Simulation summary

PBEsol gives Mg2PbHg3Se3Te3 (Cm) a lowest Γ-point phonon frequency excluding acoustic modes (imaginary reported as negative) of 25.29 cm^-1.

MACE-MPA-0 (machine-learned potential) gives ordered InSn0.5Ge0.5Se2 (P2/m) an E_form of -0.38 eV atom⁻¹.